Compound	Space group	Method	Absorption cross section per unit volume of a small sphere in water from 400 to 700 nm [μm²/μm³]	Absorption cross section per unit volume of a small sphere in water from 700 to 1350 nm [μm²/μm³]
ZrCo4Ga	F-43m	r²SCAN	12	3.3
Cu3ZnFe4O12	Im-3	r2SCAN+U	14	7.9
Sr$_3$Ir$_2$Sn$_4$	No. 12	r²SCAN	17	7.0
Ag6S2F	C2/m	r²SCAN	12	4.8